crystal	measured	method	remark	result
F-43m AlAs(110) on F-43m AlP(110)	-	r2SCAN+rVV10 with dielectric-dependent hybrid r2SCAN band edges	-	valence band step from the substrate to the film 0.70 eV
orthorhombic Ag2SO4(011)/cubic ZrOS(110) stack	-	r2SCAN+rVV10 with HSE06 band edges	-	valence band step from the substrate to the film -0.84 eV; conduction band step from the substrate to the film -1.16 eV
Fd-3m Si(110) on P-4m2 Ga2AsP(100) [zincblende (110)], fit 3	-	r2SCAN+rVV10	this method missed its lab check	valence band step from the substrate to the film 0.05 eV; conduction band step from the substrate to the film -0.59 eV
tetragonal MgF2(100)/SnSe(010) [Cmcm] stack	-	r2SCAN+rVV10 with HSE06 band edges	-	valence band step from the substrate to the film -7.02 eV; conduction band step from the substrate to the film 2.12 eV
P63/mmc MoS2(0001) on F-43m GaSb(111)A	-	r2SCAN+rVV10 with HSE06 band edges	-	valence band step from the substrate to the film -1.00 eV; conduction band step from the substrate to the film -0.17 eV
tetragonal LaCuOS(001)/orthorhombic SrBi2Ta2O9(100) stack	-	r2SCAN+rVV10 with HSE06 band edges	-	valence band step from the substrate to the film 2.53 eV; conduction band step from the substrate to the film 1.65 eV
tetragonal Zr3GeO8(101)/α-BiTaO4(010) stack	-	r2SCAN+rVV10 with HSE06 band edges	-	valence band step from the substrate to the film -0.56 eV; conduction band step from the substrate to the film 0.95 eV
cubic ZnGa2O4(110)/orthorhombic BaZnF4(010) stack	-	r2SCAN+rVV10 with HSE06 band edges	-	valence band step from the substrate to the film 1.73 eV; conduction band step from the substrate to the film -1.02 eV
monoclinic Sr2B2O5(001)/cubic La2Hf2O7(110) stack	-	r2SCAN+rVV10 with HSE06 band edges	-	valence band step from the substrate to the film 0.06 eV; conduction band step from the substrate to the film 0.32 eV
I-42d CdSnP2(100) on I-42d MgSiAs2(001)	-	r2SCAN+rVV10 with HSE06 band edges	not checked against measurements	valence band step from the substrate to the film 0.00 eV; conduction band step from the substrate to the film -0.56 eV
Pmn21 Cu2CdSiS4(010) on P63/mmc GaSe(0001)	-	r2SCAN+rVV10 with HSE06 band edges	-	valence band step from the substrate to the film -0.27 eV; conduction band step from the substrate to the film 0.30 eV
R-3m RbSmS2(10-14) on P-4m2 Si3Ge(210) [diamond structure (310)]	-	r2SCAN+rVV10 with HSE06 band edges	4f levels left out	valence band step from the substrate to the film -1.28 eV; conduction band step from the substrate to the film 0.99 eV
cubic GaAs(110)/tetragonal InGaP2(112) [zincblende (110)] stack, lattice match 2	the interface of GaAs with Ga0.5In0.5P: conduction band offset 0.03 eV (in size); the interface of In0.5Ga0.5P with GaAs: valence band offset 0.24 eV (in size, capacitance profiling)	r2SCAN+rVV10 with HSE06 band edges	not checked against measurements	valence band step from the substrate to the film 0.42 eV; conduction band step from the substrate to the film -0.06 eV
P2/c YTaO4(001) on F-43m ZnSe(110)	-	r2SCAN+rVV10 with HSE06 band edges	-	valence band step from the substrate to the film -2.75 eV; conduction band step from the substrate to the film 0.54 eV
tetragonal KAgO(101)/hexagonal AlN(11-20) stack	-	r2SCAN+rVV10 with HSE06 band edges	-	valence band step from the substrate to the film 1.02 eV; conduction band step from the substrate to the film -1.67 eV
P-3m1 Nd2O2Se(0001) on Pnma TaVO5(010)	-	r2SCAN+rVV10 with HSE06 band edges	4f levels left out	valence band step from the substrate to the film 2.97 eV; conduction band step from the substrate to the film 2.45 eV